[HISS] monoclinic HfO₂ (space group P2₁/c), phosphorus dopant on an oxygen site, 3-fold Hf-coordinated O site, mean distance 2.08 Å, total magnetic moment 0 μB for q = +3 and 1 μB for q = +2, metastable configuration for q = +3 (remark: it has rearranged away from the named sites; one charge is never the lowest (negative U); such values missed their lab check): vertical PL energy, conduction band electron captured by the defect at q = +3 = 1.32 eV, vertical optical ionization energy, electron to the conduction band, initial charge state +2 = 5.28 eV